{"compound": "Zr2HfS4Se2", "space_group": "P-3m1", "method": "HISS+SOC", "calculated widest gap in the density of states around EF [eV]": 1.460, "calculated ε(lowest unoccupied) − ε(highest occupied) [eV]": 1.460}
{"compound": "CoZr6Si2", "space_group": "P31m", "system": "neutral interstitial oxygen, periodic cell with 27 atoms", "method": "PBEsol", "N(E) within ~0.4 eV of EF [states/eV per atom]": 0.901}